ZrCrB (zirconium chromium boride) [#129], (001) slab, 13.4 Å thick; rev-vdW-DF2; N(E) within ~0.2 eV of EF: 0.741 states/eV per atom
Fe2AlSi (iron aluminum silicide) [#123], (110) slab, 3.9 Å thick; PBEsol; N(E) within ~0.2 eV of EF: 0.885 states/eV per atom; highest spin magnetic moment among all atomic sites: 1.739 Bohr magnetons
Ca-Pd compound Ca3Pd2 [#127], (100) slab, 15.4 Å thick; HISS (remark: doubtful); N(E) within ~0.2 eV of EF: 0.422 states/eV per atom
YMnFeSi2 (yttrium manganese iron silicide) [#119], (100) slab, 7.7 Å thick; PBEsol; N(E) within ~0.2 eV of EF: 0.734 states/eV per atom; degree of spin polarisation around EF: -25.45 %; highest spin magnetic moment among all atomic sites: 2.694 Bohr magnetons
ZrAu2Ga [Fm-3m], (110) surface, 7.0 Å film; HSE06 (remark: doubtful); N(E) within ~0.2 eV of EF: 0.468 states/eV per atom
Sr-Y-Ni-Ga compound SrY2Ni4Ga2 [#12]; r2SCAN; N(E) within ~0.2 eV of EF: 0.570 states/eV per atom
Pd-Cu compound PdCu3, thin film exposing the (100) face, ca. 7 Å thick, outermost copper exchanged for lithium; LDA; N(E) within ~0.2 eV of EF: 0.393 states/eV per atom
Au-Al compound Au8Al [#12], (100) slab, 17.6 Å thick; HISS; N(E) within ~0.2 eV of EF: 0.223 states/eV per atom
TaMoB (tantalum molybdenum boride), thin film exposing the (001) face, roughly 8 angstroms thick, using the ordered phase's crystallographic axes, outermost molybdenum atoms replaced by tungsten; PBEsol; N(E) within ~0.2 eV of EF: 0.713 states/eV per atom
Ta5Mn4Fe [P4/mmm], (110) surface, 6.4 Å film; PBEsol; N(E) within ~0.2 eV of EF: 1.021 states/eV per atom; degree of spin polarisation around EF: -31.03 %; highest spin magnetic moment among all atomic sites: 1.415 Bohr magnetons
Ir-Cu compound Ir3Cu2 [#166], (10-11) slab, 6.9 Å thick; BEEF-vdW; N(E) within ~0.2 eV of EF: 1.128 states/eV per atom
Ag-Al compound Ag3Al [#12], (100) slab, 8.0 Å thick; HSE06 (remark: doubtful: the cells may differ in a second way, such as a distortion that only some of them made, so their differences needn't come from the stated change); N(E) within ~0.2 eV of EF: 0.312 states/eV per atom
Ta3Nb2C5 (tantalum niobium carbide) [#71], (001) slab, 15.7 Å thick; LDA; N(E) within ~0.2 eV of EF: 0.378 states/eV per atom
Ba-Pd-Ga compound Ba3Pd2Ga2 [#71], (100) slab, 10.9 Å thick; TASK; N(E) within ~0.2 eV of EF: 0.485 states/eV per atom
CeNbO4 [I41/a], (001) surface, 11.2 Å film; PBEsol; N(E) within ~0.2 eV of EF: 1.352 states/eV per atom; degree of spin polarisation around EF: 98.67 %; highest spin magnetic moment among all atomic sites: 0.937 Bohr magnetons
Ca2LaAg2Ge2, (11-20) film, about 11 Å thick (on the ordered crystal's own axes), with Cu for the outermost Ag; r2SCAN; N(E) within ~0.2 eV of EF: 0.438 states/eV per atom
Ni5Ge (nickel germanide) [#12], (100) slab, 7.4 Å thick; r2SCAN+rVV10; N(E) within ~0.2 eV of EF: 0.893 states/eV per atom; degree of spin polarisation around EF: -54.45 %; highest spin magnetic moment among all atomic sites: 0.650 Bohr magnetons
HfZrZn4 [Immm]; PBEsol; N(E) within ~0.2 eV of EF: 0.699 states/eV per atom; modulus of rigidity (Hill average): 71.41 GPa; Young's modulus (Voigt–Reuss–Hill average): 178.7 GPa; VRH Poisson's ratio: 0.251; isotropic aggregate VP: 4.896 km/s; aggregate shear-wave velocity VS: 2.822 km/s
Yb-Pd-Pb compound YbPdPb [#189], (10-10) slab, 13.5 Å thick; HSE06 (remark: doubtful); N(E) within ~0.2 eV of EF: 0.415 states/eV per atom
Ba-Sr-Ni compound Ba6Sr8Ni [#148], (0001) slab, 13.9 Å thick; BEEF-vdW; N(E) within ~0.2 eV of EF: 1.300 states/eV per atom
ScZrNi2 [Fm-3m], (110) surface, 11.1 Å film; optB86b-vdW; N(E) within ~0.2 eV of EF: 0.897 states/eV per atom
rock salt cerium monoxide; HSE06; N(E) within ~0.2 eV of EF: 0.370 states/eV per atom; Fermi-surface average of vF: 2.786 10⁵ m/s
AgIn4 [I4/mmm]; r2SCAN (remark: doubtful); N(E) within ~0.2 eV of EF: 0.359 states/eV per atom
TiW2NbO8 [Cmm2], (100) surface, 10.1 Å film; BEEF-vdW; N(E) within ~0.2 eV of EF: 0.384 states/eV per atom